1. YSO (No. 1), Cm order with 64% unlike pairs: SevenNet-0 (machine-learned potential) energy relative to the Cm order with 82% unlike pairs 71.26 meV/atom
2. NiAg2Cu2Ir2 (P1), Cm order with 46% unlike pairs: MACE-MPA-0 (machine-learned potential) energy relative to the Cm order with 82% unlike pairs -89.03 meV/atom